a-ZrO2, reaction Zr-O + H2S → Zr-SH + H-O of one molecule with one Zr-O bond, one scissile bond of 2.23 Å picked for a low-energy TS, attacked Zr centre bearing 6 O, departing O bearing 4 Zr at 96°, 100° and 121° to the scissile bond
functional: PBE0-D3(BJ) on r2SCAN+rVV10 geometries
remark: a learned potential made the glass; the attacked bond doesn't fully break
computed Eg(Γ) at the transition state: 5.50 eV
computed Eg(Γ) of the product cell: 5.43 eV

isolated Mn adatom at the B-type step (triangular microfacet) on Re(0001)
functional: transition-state theory on PBEsol with r2SCAN+rVV10's prefactor
remark: the same calculation in r2SCAN+rVV10 missed its lab check on barriers
per-path rate constant for adatom hopping on the terrace at 25 °C: 6.9e+10 s⁻¹